Computed values

GGA-PBEsol run on cubic Cu6BiPS8 in F-43m finished: formation energy = -0.2 eV per atom
AM05 run on MnFe3Ni2 in P4mm (remark: doubtful: it includes the strain energy of another functional's geometry) finished: formation energy = 0.1 eV per atom
rev-vdW-DF2 run on monoclinic Ba4TeSe3S4 in Cm finished: formation energy = -1.5 eV per atom
LDA run on tetragonal Ta2Se in P4/nmm, two-dimensional crystal, layer number N = 1 (remark: doubtful: it includes the strain energy of another functional's geometry) finished: formation energy = -0.4 eV per atom
GGA-PBEsol run on tetragonal CaNiCN in P4/nmm finished: formation energy = -0.6 eV per atom
LDA run on MgHg2Te3 in Cmc21 (remark: doubtful: it includes the strain energy of another functional's geometry) finished: formation energy = -0.3 eV per atom
PBEsol+SOC run on tetragonal Ti2TaNbRu2Al10 in I4/mmm finished: formation energy = -0.3 eV per atom
PET-OMat-S (machine-learned potential) run on orthorhombic Mg2Cu in Fddd finished: formation energy = -0.1 eV per atom; vs experiment: formation enthalpy = -28.8 kJ/mol (298 K)